r2SCAN gives Li2PbO2 [P-1] a 6s-projected electron count per Pb site in the occupied bands of 1.6, a DOS-weighted average of E − E_VBM over occupied Pb 6s states of -6.16 eV, a 6p-projected electron count per Pb site in the occupied bands of 1.3, a DOS-weighted average of E − E_VBM over occupied Pb 6p states of -2.42 eV, a 2p-projected electron count per O site in the occupied bands of 5.2 and a DOS-weighted average of E − E_VBM over occupied O 2p states of -1.85 eV. r2SCAN gives Sc4Rh2Cu3 [C2/m] a ρλ product along the least favorable axis of 20.3 ×10⁻¹⁶ Ω m².